DFT results

DFT-r2SCAN predicts that CoPtB (space group No. 43) has a V/N of 11.0 Å3/atom.